Calculated properties

crystal	symmetry	method	result
hexagonal gallium boride (GaB₂)	P6/mmm, No. 191	LDA	density of states within about 0.2 eV of the Fermi level 0.159 states/eV per atom; mean Fermi velocity 15.71 10⁵ m/s
hexagonal intermetallic MgNi₂In	P6₃/mmc, No. 194	PBEsol	density of states within about 0.2 eV of the Fermi level 0.608 states/eV per atom; shear modulus (Hill average) 47.70 GPa; Young's modulus (Hill average) 125.7 GPa; elastic constant C11 181.3 GPa; elastic constant C12 78.28 GPa; elastic constant C13 64.88 GPa